Computed values

Compound; Space group; Case; Theory; Result
KLaAs; Imm2; pressure: 6 GPa; r²SCAN; "unit-cell parameter a 4.357 Å; b-axis length 4.646 Å; cell length c 16.34 Å; ρ 5.080 g/cc; mean nearest-neighbour (NN) spacing 3.032 Å"
Co₃PdSe₄S₄; C2/m; -; r2SCAN+rVV10; ΔHf -0.38 eV atom⁻¹
Ti₂VAu; P4/mmm; -; r²SCAN; volume per atom 15.8 Å^3/atom
YGaO₃; Pm3̄m; -; MACE-MPA-0 (machine-learned potential); ΔHf -2.58 eV atom⁻¹